Simulation summary

compound & space group & system & theory & remark & result \\
\hline
CuHgGaSe$_{3}$ & C222$_{1}$ & - & r2SCAN & - & calculated band gap 0.00 eV \\
PmMg$_{15}$Pb$_{8}$ & F$\bar{4}$3m & - & r2SCAN & 4f moments left out & magnetic moment 0.00 μB per atom \\
Dy3MgBi4 & R3m & - & r2SCAN & 4f levels left out & calculated band gap 0.00 eV \\
TiIrP & F$\bar{4}$3m & - & HSE06 & - & calculated band gap 1.83 eV \\
LiMn$_{6}$Ga$_{2}$Sn$_{4}$ & P6/mmm & - & r2SCAN & - & formation energy -0.12 eV per atom \\
CsKSn$_{2}$F$_{6}$ & Fm$\bar{3}$m & - & r2SCAN & - & magnetic moment 0.00 μB per atom \\
InGa3O3N2 & P63mc & - & r2SCAN & - & formation energy -1.36 eV per atom \\
VRu$_{2}$Rh & Cmcm & nonmagnetic calculation & r2SCAN & - & density 10.99 g/cm³; cohesive energy 5.92 eV/atom; states at Fermi level 0.907 per eV per atom \\
Ag3CoF6 & C2/m & - & r²SCAN+U & - & volume 15.0 Å³ per atom \\
PbZn$_{4}$HfO$_{8}$ & C2/m & - & r2SCAN & - & density 7.66 g/cm³; cohesive energy 4.58 eV/atom \\
CaLaTiMoO6 & Pc & - & r2SCAN & - & volume 12.2 Å³ per atom \\
Eu$_{2}$VO$_{4}$ & I4/mmm & - & r²SCAN+rVV10 & - & magnetic moment 2.14 μB per atom \\